Computed values

According to r2SCAN+rVV10, a neutral Vac_Si center in Ni5Si3 [P63/mcm, #193] (32-atom host supercell, Ni-rich regime) has a ΔE_f of 0.57 eV.

At the DFT (PBEsol) level, GePd2 [I4/mmm, #139] shows a mean atomic volume of 16.1 Å³ per atom.

According to PET-OMAD-S (machine-learned potential), B2TiW [Pmc21, #26] has an E_f of -0.83 eV atom⁻¹.

At the r2SCAN meta-GGA level, a neutral W_Pd center (site 4 of 5) in MnPd14W [P4/mmm, #123] (32-atom simulation cell, with respect to the elemental phases) shows a ΔE_f of 0.37 eV.

At the r2SCAN+D3(BJ) level, a neutral Vac_Mg center in Cu2MgO4 [I41/amd, #141] (28-atom supercell) shows a M_tot per cell of 2 μ_B and a largest on-site spin moment of 0.327 μ_B.

At the r2SCAN meta-GGA level, the (11-20) surface of HfZrPd4In2 [P-6m2] (8.9 Å film) shows a γ_surf of 1.52 J/m².

At the BEEF-vdW level, the (100) surface of Sr2Ca2Bi2S [I4/mmm] (5.2 Å film) shows an IP of 3.66 eV.

According to rMS-RPBEl, AsIn3S3 [Cm, #8] (remark: doubtful: it includes the strain energy of another functional's geometry) has an E_f of -0.39 eV atom⁻¹.

According to r2SCAN+rVV10, a Bi_Te center (site 5 of 10) in Ta4Te10W [Cm, #8] (1 out of 30) has a N(E) within ~0.4 eV of E_F of 0.567 states/eV per atom.

According to DFT (PBEsol), TaNbMo12 [R-3] has a second-order elastic constant C33 of 398.1 GPa, a second-order elastic constant C44 of 137.4 GPa, a highest zone-center phonon frequency of the computed cell of 269.4 cm⁻¹, a formation energy referenced to the R-3 phases of NbMo6 and TaMo6 of -0.305 meV atom⁻¹, a Hill-averaged Poisson ratio of 0.307 and a longitudinal wave speed c_L in a polycrystal of 6.280 km/s.

According to DFT (PBEsol), As2Ga2In3Sb3 [R3m, #160] (remark: without LO-TO splitting) has a highest optical phonon frequency at Γ of 240 cm⁻¹.

At the DFT-LDA level, Ag2HgBr4 (silver tetrabromomercurate) [I-4, #82] shows a hole eff. mass (directional harmonic avg.) of 0.476 m0.